Cd2SiTe4 (space group I-42m) by MACE-MPA-0 (machine-learned potential) => elastic tensor component C44 15.67 GPa, Voigt-Reuss-Hill Poisson ratio ν_VRH 0.283, aggregate compressional wave velocity V_P 2.562 km/s, polycrystalline transverse sound velocity 1.410 km/s, Debye temperature (elastic) 141.7 K